DFT results

According to SOGGA11, Mo4ZnSiC2 [P-6m2] (remark: doubtful: the average over energy may be far from the value at the Fermi level itself, and can even change the other way) has a DOS near EF (about ±0.2 eV) of 0.477 states/eV per atom.
At the PBEsol+SOC level, intermetallic Co7Cu [Fm-3m, No. 225] shows a DOS near EF (about ±0.2 eV) of 1.216 states/eV per atom, a maximum local spin moment of 1.631 μ_B and a highest atom-resolved orbital moment mL in absolute value of 0.077 μ_B.
According to HSE06+D3(BJ), VMoS4 (vanadium molybdenum sulfide) [Amm2, No. 38] (at the lattice parameters of WMoS4) has a DOS near EF (about ±0.2 eV) of 0.300 states/eV per atom.
According to OFR2, Mg3TlN [Pm-3m] has a DOS near EF (about ±0.2 eV) of 0.284 states/eV per atom.